DFT results

O vacancy complexed with NH near the o-Hf0.5Zr0.5O2(100)/a-Al2O3 heterointerface, within non-crystalline Al2O3, 0.0 Å from interface no. 1 by r2SCAN meta-GGA (remark: one site in one model; the glass itself may hold the carrier; the passivant doesn't stay bonded at the defect; the same calculation in HSE06 missed its lab check) → trap level Et(+4/+3) referenced to EV of orthorhombic Hf0.5Zr0.5O2 0.58 eV, trap level Et(+3/+2) referenced to EV of orthorhombic Hf0.5Zr0.5O2 0.94 eV
Si on Hf's site near the interface of orthorhombic Hf0.5Zr0.5O2(100) on amorphous SiO2, 6.3 Å into the orthorhombic Hf0.5Zr0.5O2 from interface 1, at a site bonded to 7 O by TASK (remark: one site in one model; a metastable level in HSE06; the same calculation in HSE06 missed its lab check) → trap level Et(+1/0) referenced to EV of orthorhombic Hf0.5Zr0.5O2 0.32 eV, trap level Et(0/-1) referenced to EV of orthorhombic Hf0.5Zr0.5O2 4.88 eV, trap level Et(-1/-2) referenced to EV of orthorhombic Hf0.5Zr0.5O2 4.90 eV